First-principles data

Calculations on La$_2$CrO$_4$ in I4/mmm, No. 139 with AM05 yield a density of states within about 0.2 eV of the Fermi energy of 0.363 states/eV per atom, a spin polarisation of the electronic states near the Fermi level of -48.66 % and a largest local magnetic moment (spin contribution) of 2.192 Bohr magnetons.

With MACE-MPA-0 (machine-learned potential), we obtain for zinc-blende BeS in F-43m (-1.5% uniaxial strain along [001]) an energy relative to the unstrained structure of 1.104 meV per atom and a σ$_{uniaxial}$ (tensile > 0) of -1.617 GPa.

With MACE-MPA-0 (machine-learned potential), we obtain for CrMoB$_2$ in I$\bar{4}$m2, No. 119 an elastic stiffness constant C$_{44}$ of 204.6 GPa.

With PBE, we obtain for Fe$_3$Co$_2$Pt in P$\bar{3}$m1, No. 164 a heat of formation of 0.0 eV atom⁻¹.

Calculations on CrTi3MoN5 in I4mm (on the lattice of CrTi3ZrN5) with PBEsol yield a mean nearest-neighbour distance of 2.081 Å and a mean Mo-site bond distance (CN = 6) of 2.154 Å.

With MACE-MPA-0 (machine-learned potential), we obtain for Mg$_2$CdZnTe$_4$ in R3m, No. 160 a G$_H$ of 13.42 GPa, an aggregate Young's modulus Y (VRH) of 35.88 GPa, an elastic stiffness constant C$_{11}$ of 57.86 GPa, an elastic stiffness constant C$_{12}$ of 27.18 GPa, an elastic stiffness constant C$_{13}$ of 23.41 GPa and an elastic stiffness constant C$_{33}$ of 65.98 GPa.

Calculations on Mg$_2$TiSiO$_6$ in R3, No. 146 with MACE-MPA-0 (machine-learned potential) yield a G$_H$ of 94.05 GPa, an aggregate Young's modulus Y (VRH) of 237.7 GPa, an elastic stiffness constant C$_{11}$ of 348.4 GPa, an elastic stiffness constant C$_{12}$ of 134.3 GPa, an elastic stiffness constant C$_{13}$ of 72.86 GPa and an elastic stiffness constant C$_{33}$ of 275.9 GPa.

Calculations on La2RuAlO6 in I4/m (-0.75% biaxial strain in the (001) plane) with PBEsol yield a lattice strain Δd/d$_0$ of the (001) planes of 0.594 %.

With GLLB-SC, we obtain for HfTi3O8 in P2 (remark: doubtful) a m$_e$* of 3.11 mₑ.

Calculations on Ru$_2$GeSi in P2$_1$, No. 4 with SevenNet-l3i5 (machine-learned potential) yield a heat of formation of -0.5 eV atom⁻¹.

Calculations on HfNiGe$_2$Si$_2$ in F222, No. 22 with PBE yield a V/N of 16 Å^3/atom.

With PBE+U, we obtain for Sr$_3$InFeO$_6$ in R$\bar{3}$c, No. 167 a V/N of 14 Å^3/atom.

With WC, we obtain for Pb2SnTiO6 in P4/mmm a calculated electronic band gap of 1.8 eV.

With PBE0@PBE, we obtain for an isolated sheet of SnGeSe$_2$ a calculated minimum direct band gap of 2.223 eV.

Calculations on TiVGe$_4$ in F222, No. 22 (+1.6% uniaxial strain along [100], other dimensions held) with PBE yield a mean nearest-neighbour distance of 2.615 Å, a shortest Ti nearest-neighbour distance of 2.612 Å and a d$_{max}$ from Ti to its first coordination shell of 2.912 Å.

With PBEsol, we obtain for ZnNi$_2$O$_4$ in Fd$\bar{3}$m, No. 227 (+2% biaxial strain in the (111) plane, other dimensions held) a density of states within about 0.4 eV of the Fermi energy of 0.537 states/eV per atom, a spin polarisation of the electronic states near the Fermi level of 80.29 %, a largest local magnetic moment (spin contribution) of 0.805 Bohr magnetons, an energy relative to the unstrained structure of 9.945 meV per atom and a direction-averaged in-plane stress σ$_{ip}$ (positive for tension) of 8.213 GPa.